DFT results

anatase TiO2 with 1 Zn for Ti and 2 F for O in 8 formula units, lowest arrangement found, stress-free, space group P-42m
functional: r2SCAN+rVV10
remark: not checked against measurements
calculated band gap: 2.4 eV

gaseous AsHI, name: hydridoiodoarsenic
functional: binary-encounter-Bethe (BEB) theory on Hartree-Fock orbitals with an ωB97M-V threshold
remark: not checked against measurements
peak total electron-impact ionization cross section: 9.88 Å²
electron energy at the peak of the ionization cross section: 53 eV